Simulation summary

ordered PdIn0.75Al0.25(1 1 0) in P4/mmm, 11.1 Å thick; GGA-PBEsol; workfunction: 4.62 eV
CaRhP(0 0 1) in P213, 9.2 Å thick; r²SCAN; workfunction: 3.84 eV